Simulation summary

compound  symmetry  functional  static d for like polarisations in the best direction [pm/V]  powder's static d [pm/V]
monoclinic Te2O5  P21, #4  r2SCAN, static, by perturbation theory  26.83  15.25
hexagonal CdS  P63mc, #186  r2SCAN, static, by perturbation theory  15.75  8.88